Computed values

rev-vdW-DF2 gives the reaction CH3NC(CH3)NC* → CH2NC(CH3)NC* + H* on Ru(0001) (remark: this method missed its lab check) a forward activation barrier from the adsorbed reactant of 0.40 eV. RPBE//rev-vdW-DF2 gives *CH$_{3}$CH$_{2}$C → *CH$_{3}$CHC + *H over Mo(321) a forward activation barrier from the adsorbed reactant of 0.27 eV.